Simulation summary

* MnCuNa4F8 (space group P4/mmm): PBE+U unit cell dimension a 4.122 angstrom, unit-cell parameter c 11.83 angstrom